Task: estimate the BEEF-vdW result for trigonal TaNbSi$_{2}$C$_{4}$ (space group P3m1, No. 156) (-0.8% [11$\bar{2}$0] uniaxial strain).
Answer: calculated band gap 0.0 eV

Q: What does DFT-PBEsol give for orthorhombic PbGa$_{2}$MgN$_{4}$ (space group Pmm2, No. 25)?
A: The calculated band gap is 0.0 eV.

Task: estimate the DFT-HSE06 result for tetragonal AlGa$_{3}$N$_{4}$ (space group I$\bar{4}$2m, No. 121) (-3% [001] uniaxial strain).
Answer: calculated band gap 3.6 eV
In the lab, Al0.25Ga0.75N (alloy) shows an optical gap of 4.2 eV (film, nanostructure, 10 K, approximate absorption edge, waveguide layer in GaN quantum dot heterostructure, photoluminescence excitation).

Task: estimate the HISS result for rhombohedral Cu$_{3}$Sr$_{2}$Ge (space group R$\bar{3}$m, No. 166).
Answer: calculated band gap 0.0 eV